Calculated properties

## monoclinic ZrO2 (P21/c), Al on Zr's site next to a vacancy of O, charge +2, spin 1/2, on the O site with 3 Zr at a mean 2.09 Å, about C1 symmetry, nucleus: Zr with 6 O at 2.02 to 2.22 Å, 2.15 Å from the atom with the most spin
DD-PBE0 on HSE06 geometries results
⁹¹Zr nuclear quadrupole coupling constant (NQCC): -67.8 MHz
integrated spin magnetization in the atom's Voronoi volume: -0.015 electrons